Computed values

A Co dopant on a Nb site in hexagonal NbSi2 [No. 180] was studied in optB86b-vdW on r2SCAN geometries, where its Co site moment, m(Co) equals 0 μB.